splitting of chemisorbed CH2CH into adsorbed CH2C and a hydrogen adatom on Al-terminated Ni2Al3(10-11) by optB88-vdW//rev-vdW-DF2 (remark: the same calculation in rev-vdW-DF2 missed its lab check) -> Ea from the adsorbed reactant 0.75 eV
CHC(O)CHCC* → CCCHC(C)O* + H* on Rh(100) by RPBE//rev-vdW-DF2 -> Ea from the adsorbed reactant 0.53 eV
CH3CH(CH3)OH* → CH3CH(CH3)O* + H* on Ru(0001) precovered with 4.9 C2H5/nm², slab area 1.02 × 10⁻¹⁴ cm² per cell by optB88-vdW//rev-vdW-DF2 (remark: the same calculation in rev-vdW-DF2 missed its lab check on clean surfaces' barriers; the layer has a lower arrangement that the search missed; the search may have missed a lower arrangement of the layer) -> Ea from the adsorbed reactant 0.67 eV, transition-state energy relative to that on the clean surface, both referenced to the gas phase 0.18 eV
reaction Ti(N(CH3)2)2Cl2* → Ti(N(CH3)2)2Cl* + Cl* on Al-terminated Al3Ti(110) precovered with 2.9 N(CH3)2 per nm², slab area 1.4 × 10⁻¹⁴ cm² per cell by r2SCAN+rVV10//rev-vdW-DF2 (remark: the same calculation in rev-vdW-DF2 missed its lab check on clean surfaces' barriers; the layer rearranges into a higher form than its reference, and a lower one may exist; the barrier may be too high, as the path starts above the reactants' lowest state; may include the slab's own magnetism; the program warned about an electronic state) -> Ea from the adsorbed reactant 0.54 eV